decomposition of AlI3* to AlI2* + I* over Al/Sc-terminated Al3Sc(111) in the presence of preadsorbed atomic chlorine (8.6 atoms/nm²), surface cell area 1.16 nm²
functional: rev-vdW-DF2
remark: the saddle has no imaginary mode on a rigid slab
Al-I distance in the transition state (breaking bond): 3.68 Å
net Bader charge on the adsorbate in the transition state: -0.35 e
zero-point correction to the forward barrier: -0.02 eV